DFT results

r2SCAN+rVV10 with HSE06 band edges predicts that Pmmn Ag3Sn(001) on P42/mnm MgSb2O6(100) (remark: this method failed a lab check: a barrier's change between two metals on one substrate) has an n-type Schottky barrier of -0.00195 eV and a p-type Schottky barrier of 3.27 eV.
r2SCAN+rVV10 with HSE06 band edges gives Ti(0001) on Sr-ended SrHfO3(010) (orthorhombic perovskite structure) an n-type Schottky barrier of 1.15 eV.
r2SCAN+rVV10 with HSE06 band edges gives Fm-3m PrH2(111) on Fd-3m Ge(100), fit 4 (remark: this method failed a lab check: a barrier's change between two metals on one substrate; 4f levels left out) an n-type Schottky barrier of 0.776 eV and a p-type Schottky barrier of -0.105 eV.
r2SCAN+rVV10 with HSE06 band edges predicts that a TiN (100)/BaGeF6 (11-20) stack (remark: this method failed a lab check: a barrier's change between two metals on one substrate) has an n-type Schottky barrier of 0.711 eV and a p-type Schottky barrier of 7.84 eV.
r2SCAN with HSE06 band edges gives the TiSi2/GaP (110) interface (remark: this method failed a lab check: a barrier's change between two contacts on one III–V crystal; this method failed a lab check: a barrier's change between two nitrides or other such compounds on Si or Ge) an n-type Schottky barrier of 1.03 eV and a p-type Schottky barrier of 1.20 eV.
r2SCAN+rVV10 with HSE06 band edges gives a TaIr3 (111)/rhombohedral LaAlO3 (0001) stack, lattice match 3 (remark: this method failed a lab check: a barrier's change between two metals on one substrate) an n-type Schottky barrier of 1.48 eV and a p-type Schottky barrier of 3.76 eV.
r2SCAN+rVV10 with HSE06 band edges predicts that Ta (110)/polar orthorhombic hafnia-structured HfO2 (210) has an n-type Schottky barrier of 1.92 eV.
r2SCAN+rVV10 with HSE06 band edges gives an Ac (111)/KNdTe2 (0001) stack (remark: this method failed a lab check: a barrier's change between two metals on one substrate; 4f levels left out) an n-type Schottky barrier of 0.505 eV and a p-type Schottky barrier of 1.08 eV.
r2SCAN+rVV10 with HSE06 band edges gives the Cu (100)–GeSe monolayer interface (remark: the sheet didn't stay whole; this method failed a lab check: a barrier's change between two contacts, against spectra) an n-type Schottky barrier of 0.823 eV and a p-type Schottky barrier of 1.05 eV.
In experiments on Pd on InP, the Schottky barrier for electrons is 0.41 eV (300 K, n-type, highest reported value) and the Schottky barrier for holes is 0.81 eV (p-type, internal photoemission). r2SCAN with HSE06 band edges gives Pd on InP(110) (remark: this method failed a lab check: a barrier's change between two contacts on one III–V crystal; this method failed a lab check: a barrier's change between two nitrides or other such compounds on Si or Ge) an n-type Schottky barrier of 0.398 eV and a p-type Schottky barrier of 0.938 eV.
r2SCAN+rVV10 with HSE06 band edges gives a ZrTe (10-10)/cubic ZnS (110) stack, lattice match 2 (remark: this method failed a lab check: a barrier's change between two metals on one substrate) an n-type Schottky barrier of 1.62 eV and a p-type Schottky barrier of 1.78 eV.
r2SCAN+rVV10 with HSE06 band edges gives an YB12 (100)/SrO (100) stack (remark: this method failed a lab check: a barrier's change between two metals on one substrate) an n-type Schottky barrier of 0.677 eV and a p-type Schottky barrier of 4.10 eV.
r2SCAN+rVV10 with HSE06 band edges predicts that Fm-3m Al(100) on Ia-3 Lu2O3(110) (remark: this method failed a lab check: a barrier's change between two metals on one substrate) has an n-type Schottky barrier of 1.09 eV and a p-type Schottky barrier of 4.63 eV.
r2SCAN with hybrid band edges predicts that the CaTiO3/4H-SiC interface (remark: a learned potential made the glass; this method failed a lab check: barrier for electrons) has a conduction band offset (CBO, CaTiO3 minus 4H-SiC) of -0.141 eV.
r2SCAN+rVV10 with HSE06 band edges gives a CuMnAs (110)/AlN (0001)A stack (remark: this method failed a lab check: a barrier's change between two metals on one substrate) an n-type Schottky barrier of 2.07 eV and a p-type Schottky barrier of 3.57 eV.
r2SCAN with hybrid band edges gives amorphous AlBN2 on GaN (remark: a learned potential made the glass; this method failed a lab check: barrier for electrons) a conduction band offset (CBO, AlBN2 minus GaN) of 1.97 eV.
r2SCAN+rVV10 with HSE06 band edges predicts that monolayer ZrSe2 on Tl(10-10) (remark: this method failed a lab check: a barrier's change between two contacts, against spectra) has an n-type Schottky barrier of 0.208 eV and a p-type Schottky barrier of 0.834 eV.
r2SCAN with HSE06 band edges predicts that the Mo2C/InGaAs2 (110) interface (remark: this method failed a lab check: a barrier's change between two contacts on one III–V crystal; this method failed a lab check: a barrier's change between two nitrides or other such compounds on Si or Ge) has an n-type Schottky barrier of -0.240 eV and a p-type Schottky barrier of 0.759 eV.
r2SCAN+rVV10 with HSE06 band edges predicts that an YCu5 (0001)/GaSb (111)B stack, lattice match 2 (remark: this method failed a lab check: a barrier's change between two metals on one substrate) has an n-type Schottky barrier of 0.639 eV and a p-type Schottky barrier of -0.0243 eV.
r2SCAN+rVV10 with HSE06 band edges gives Mo(110) on Y2SiO5(−111) (X2 oxyorthosilicate structure) an n-type Schottky barrier of 2.41 eV.
r2SCAN+rVV10 with HSE06 band edges gives the Cu (111)–MoSe2 monolayer interface (remark: this method failed a lab check: a barrier's change between two contacts, against spectra) an n-type Schottky barrier of 0.588 eV and a p-type Schottky barrier of 1.22 eV.
r2SCAN+rVV10 with HSE06 band edges predicts that Im-3m Mo(110) on I41/amd ScPO4(110) (remark: this method failed a lab check: a barrier's change between two metals on one substrate) has an n-type Schottky barrier of 1.91 eV and a p-type Schottky barrier of 4.80 eV.
r2SCAN with HSE06 band edges gives Ir on BeTe(110) (remark: this method failed a lab check: a barrier's change between two contacts on one III–V crystal; this method failed a lab check: a barrier's change between two nitrides or other such compounds on Si or Ge) an n-type Schottky barrier of 1.44 eV and a p-type Schottky barrier of 0.973 eV.
r2SCAN+rVV10 with HSE06 band edges gives a V (100)/Ge (100) stack (remark: this method failed a lab check: a barrier's change between two metals on one substrate) an n-type Schottky barrier of 0.712 eV and a p-type Schottky barrier of -0.0415 eV.
r2SCAN+rVV10 with HSE06 band edges predicts that Fm-3m Ag(111) on Fm-3m Rb2S(111) (remark: this method failed a lab check: a barrier's change between two metals on one substrate) has an n-type Schottky barrier of 2.19 eV and a p-type Schottky barrier of 0.767 eV.
r2SCAN+rVV10 with HSE06 band edges gives a V (110)/CoSb3 (110) stack (remark: this method failed a lab check: a barrier's change between two metals on one substrate) an n-type Schottky barrier of 0.612 eV and a p-type Schottky barrier of 0.182 eV.
r2SCAN+rVV10 with HSE06 band edges gives an In (101)/Lu2O3 (110) stack, lattice match 2 (remark: this method failed a lab check: a barrier's change between two metals on one substrate) an n-type Schottky barrier of 1.77 eV and a p-type Schottky barrier of 3.94 eV.
In the lab, Au on CdSe shows a Schottky barrier for electrons of 0.49 eV (300 K, vacuum cleaved, photoresponse). r2SCAN with HSE06 band edges predicts that the Au/CdSe (0001) interface (remark: this method failed a lab check: a barrier's change between two contacts on one III–V crystal; this method failed a lab check: a barrier's change between two nitrides or other such compounds on Si or Ge) has an n-type Schottky barrier of 0.569 eV and a p-type Schottky barrier of 0.846 eV.
r2SCAN+rVV10 with HSE06 band edges predicts that a Ta2N (10-10)/ZnSiN2 (010) stack (remark: this method failed a lab check: a barrier's change between two metals on one substrate) has an n-type Schottky barrier of 2.42 eV and a p-type Schottky barrier of 2.46 eV.
r2SCAN+rVV10 with HSE06 band edges gives an Al (110)/InPO4 (112) stack (remark: this method failed a lab check: a barrier's change between two metals on one substrate) an n-type Schottky barrier of 0.394 eV and a p-type Schottky barrier of 4.13 eV.
r2SCAN+rVV10 with HSE06 band edges gives Re (0001)/Ti-terminated PbTiO3 (100) an n-type Schottky barrier of 0.790 eV.
r2SCAN+rVV10 with HSE06 band edges predicts that P-3m1 NiTe2(0001) on I-42d CuAlTe2(110) (remark: this method failed a lab check: a barrier's change between two metals on one substrate) has an n-type Schottky barrier of 1.52 eV and a p-type Schottky barrier of 0.586 eV.